Formula; Symmetry; Case; Functional; Remark; Specific surface energy [J m⁻²]
Ta2Mn (001); I4/mmm; 4.8 Å thin film; MACE-MPA-0 (machine-learned potential); -; 2.77
MgAgCl3; R-3; (11-20) surface, 9.7 Å film; r2SCAN+D4; -; 0.35
K2NaNbO4 (100); I-4; 5.7 Å thin film; HSE06; doubtful: it includes the strain energy of another functional's geometry; 0.19
Ru2CoAl3 (100); P4/nmm; 8.3 Å thin film; SevenNet-0 (machine-learned potential); -; 2.29